Computed values

At the LDA level, Y₄SiPTeSe (P2/m) (remark: doubtful: it includes the strain energy of another functional's geometry) shows an energy of mixing ΔE_mix (reference states: Y₄SiPSe₂ and Y₄SiPTe₂, both in space group P2/m) of 14.43 meV atom⁻¹.